Calculated properties

crystal; symmetry; case; functional; remark; result
rhombohedral RhPbF6; R-3m, no. 166; -; SevenNet-0 (machine-learned potential); -; "elastic tensor component C11 65.59 GPa; elastic tensor component C12 62.07 GPa; elastic tensor component C13 37.80 GPa; elastic tensor component C33 92.80 GPa; elastic tensor component C44 3.89 GPa"
NaCl-type BiU; -; -; SevenNet-l3i5 (machine-learned potential); -; "elastic tensor component C11 156.1 GPa; elastic tensor component C12 -1.90 GPa; elastic tensor component C44 -2.45 GPa"
rhombohedral In2CaS4; R3m, no. 160; -; PET-OMAD-S+D3(BJ) (machine-learned potential); -; "elastic tensor component C11 66.08 GPa; elastic tensor component C12 61.94 GPa; elastic tensor component C13 54.26 GPa; elastic tensor component C33 85.68 GPa; elastic tensor component C44 -14.50 GPa"
tetragonal BiY2S2; I4/mmm, no. 139; -; HSE06; doubtful: the cell is unstable against strain in DFT; "elastic tensor component C11 50.48 GPa; elastic tensor component C12 57.59 GPa; elastic tensor component C13 18.48 GPa; elastic tensor component C33 51.26 GPa; elastic tensor component C44 -10.86 GPa"
cubic Na2CsP; Fm-3m, no. 225; -; MACE-MPA-0 (machine-learned potential); -; "elastic tensor component C11 41.12 GPa; elastic tensor component C12 15.03 GPa; elastic tensor component C44 -4.17 GPa"
cubic Al2PtRh; Fm-3m, no. 225; -; r2SCAN; doubtful: the cell is unstable against strain in DFT; "elastic tensor component C11 176.2 GPa; elastic tensor component C12 228.5 GPa; elastic tensor component C44 107.3 GPa"
tetragonal ZnPb2STe2; I4/mmm, no. 139; -; SevenNet-0 (machine-learned potential); -; "elastic tensor component C11 45.17 GPa; elastic tensor component C12 23.08 GPa; elastic tensor component C13 -3.95 GPa; elastic tensor component C33 41.89 GPa; elastic tensor component C44 -0.70 GPa"
cubic NiPt; P2_13, no. 198; -; PET-OMat-S (machine-learned potential); doubtful: the cell is unstable against strain in DFT; "elastic tensor component C11 95.74 GPa; elastic tensor component C12 262.2 GPa; elastic tensor component C44 -33.31 GPa"
WIrCu; I4mm; -; PET-OMat-S (machine-learned potential); -; "elastic tensor component C11 169.3 GPa; elastic tensor component C12 335.0 GPa; elastic tensor component C13 212.6 GPa; elastic tensor component C33 402.1 GPa; elastic tensor component C44 128.2 GPa"
MgK2SiSe4; I-42m; -; r2SCAN; doubtful: the cell is unstable against strain in DFT; "elastic tensor component C11 33.58 GPa; elastic tensor component C12 30.09 GPa; elastic tensor component C13 20.40 GPa; elastic tensor component C33 66.62 GPa; elastic tensor component C44 -19.95 GPa"
rhombohedral OsSrF6; R-3, no. 148; on the lattice of BaOsF6; PBEsol; doubtful: the cells may differ in a second way, such as a distortion that only some of them made, so their differences needn't come from the stated change; "elastic tensor component C11 15.77 GPa; elastic tensor component C12 53.69 GPa; elastic tensor component C13 30.70 GPa; elastic tensor component C33 82.59 GPa; elastic tensor component C44 -57.35 GPa"
Ni3Ga; Fm-3m; -; MACE-MPA-0 (machine-learned potential); doubtful: the cell is unstable against strain in DFT; "elastic tensor component C11 169.8 GPa; elastic tensor component C12 180.8 GPa; elastic tensor component C44 115.1 GPa"
tetragonal BaSr2BN3; P4/mmm, no. 123; -; MACE-MPA-0 (machine-learned potential); -; "elastic tensor component C11 103.5 GPa; elastic tensor component C12 28.89 GPa; elastic tensor component C13 29.14 GPa; elastic tensor component C33 141.0 GPa; elastic tensor component C44 -10.24 GPa"
rhombohedral PbSrCl6; R-3, no. 148; -; PET-MAD-S 1.6 (machine-learned potential); -; "elastic tensor component C11 7.39 GPa; elastic tensor component C12 4.78 GPa; elastic tensor component C13 9.70 GPa; elastic tensor component C33 55.90 GPa; elastic tensor component C44 4.93 GPa"
rhombohedral AlCu2Pd4Y; R-3m, no. 166; -; PET-OMAD-S (machine-learned potential); -; "elastic tensor component C11 207.9 GPa; elastic tensor component C12 120.3 GPa; elastic tensor component C13 101.5 GPa; elastic tensor component C33 149.9 GPa; elastic tensor component C44 19.41 GPa"
Ti5Nb4Ir; P4/mmm; -; PET-OMAD-S (machine-learned potential); -; "elastic tensor component C11 149.4 GPa; elastic tensor component C12 158.2 GPa; elastic tensor component C13 107.0 GPa; elastic tensor component C33 161.1 GPa; elastic tensor component C44 18.45 GPa"
rhombohedral Sn6PdCo; R-3, no. 148; -; SevenNet-0 (machine-learned potential); doubtful: the cell is unstable against strain in DFT; "elastic tensor component C11 76.45 GPa; elastic tensor component C12 60.44 GPa; elastic tensor component C13 54.06 GPa; elastic tensor component C33 71.80 GPa; elastic tensor component C44 6.21 GPa"
Ba2ReNiO6; Fm-3m; on the lattice of Ba2UNiO6; CHGNet 0.3.0 (machine-learned potential); -; "elastic tensor component C11 29.62 GPa; elastic tensor component C12 112.2 GPa; elastic tensor component C44 36.29 GPa"
tetragonal BiAgSiSe4; I-4, no. 82; -; PET-OMAD-S (machine-learned potential); doubtful: the cell is unstable against strain in DFT; "elastic tensor component C11 45.26 GPa; elastic tensor component C12 35.75 GPa; elastic tensor component C13 21.28 GPa; elastic tensor component C33 29.60 GPa; elastic tensor component C44 -8.33 GPa"
rhombohedral Sn2Pt4MgSr; R-3m, no. 166; -; SevenNet-l3i5 (machine-learned potential); -; "elastic tensor component C11 133.2 GPa; elastic tensor component C12 115.3 GPa; elastic tensor component C13 52.64 GPa; elastic tensor component C33 88.11 GPa; elastic tensor component C44 17.45 GPa"
tetragonal Bi2ScHf3; P-4m2, no. 115; -; PET-OMat-S (machine-learned potential); -; "elastic tensor component C11 111.1 GPa; elastic tensor component C12 86.16 GPa; elastic tensor component C13 41.14 GPa; elastic tensor component C33 208.3 GPa; elastic tensor component C44 -43.33 GPa"
cubic HgSn3S4; P-43m, no. 215; -; r2SCAN; doubtful: the cell is unstable against strain in DFT; "elastic tensor component C11 40.94 GPa; elastic tensor component C12 43.20 GPa; elastic tensor component C44 -79.82 GPa"
tetragonal ZnPbSe2; I-42d, no. 122; -; PET-OMAD-S (machine-learned potential); -; "elastic tensor component C11 97.52 GPa; elastic tensor component C12 55.29 GPa; elastic tensor component C13 34.74 GPa; elastic tensor component C33 22.19 GPa; elastic tensor component C44 10.34 GPa"
trigonal Al3Cu3Pd4Ni2; P3m1, no. 156; -; SevenNet-l3i5 (machine-learned potential); -; "elastic tensor component C11 208.7 GPa; elastic tensor component C12 146.7 GPa; elastic tensor component C13 112.5 GPa; elastic tensor component C33 258.3 GPa; elastic tensor component C44 4.63 GPa"
tetragonal Ga2Ir2Cd; P4/mbm, no. 127; -; PET-MAD-S 1.6 (machine-learned potential); -; "elastic tensor component C11 104.5 GPa; elastic tensor component C12 276.4 GPa; elastic tensor component C13 106.6 GPa; elastic tensor component C33 363.7 GPa; elastic tensor component C44 57.83 GPa"
cubic Ir2GaHf; Fm-3m, no. 225; -; HSE06; doubtful: the cell is unstable against strain in DFT; "elastic tensor component C11 -90.95 GPa; elastic tensor component C12 399.0 GPa; elastic tensor component C44 77.71 GPa"
rhombohedral PbSrF6; R-3, no. 148; on the lattice of BaPbF6; PET-MAD-S 1.6+D3(BJ) (machine-learned potential); -; "elastic tensor component C11 27.01 GPa; elastic tensor component C12 29.19 GPa; elastic tensor component C13 4.19 GPa; elastic tensor component C33 72.19 GPa; elastic tensor component C44 5.16 GPa"
cubic PtCoIrTi; F-43m, no. 216; -; MACE-MPA-0 (machine-learned potential); doubtful: the cell is unstable against strain in DFT; "elastic tensor component C11 136.2 GPa; elastic tensor component C12 266.2 GPa; elastic tensor component C44 52.35 GPa"
trigonal Ba3P2O2Te6; P-3m1, no. 164; -; MACE-MPA-0 (machine-learned potential); -; "elastic tensor component C11 16.99 GPa; elastic tensor component C12 29.44 GPa; elastic tensor component C13 18.37 GPa; elastic tensor component C33 74.07 GPa; elastic tensor component C44 -12.86 GPa"
tetragonal Cd2Ag2La; I4/mmm, no. 139; -; PET-MAD-S 1.6 (machine-learned potential); -; "elastic tensor component C11 57.38 GPa; elastic tensor component C12 71.60 GPa; elastic tensor component C13 68.60 GPa; elastic tensor component C33 89.59 GPa; elastic tensor component C44 13.54 GPa"
rhombohedral ZnCsAs3O6; R3, no. 146; -; MACE-MPA-0 (machine-learned potential); -; "elastic tensor component C11 5.36 GPa; elastic tensor component C12 7.90 GPa; elastic tensor component C13 3.34 GPa; elastic tensor component C33 73.71 GPa; elastic tensor component C44 3.90 GPa"
tetragonal Pd3CoTa8; P4/mmm, no. 123; -; MACE-MPA-0 (machine-learned potential); -; "elastic tensor component C11 258.9 GPa; elastic tensor component C12 125.2 GPa; elastic tensor component C13 142.4 GPa; elastic tensor component C33 266.4 GPa; elastic tensor component C44 52.34 GPa"